First-principles data

Within hybrid DFT (HSE06), La on Hf's site in HfO2 [Pca21] is found to have a displacement of La from the lattice site in charge state +1 of 0.19 Å.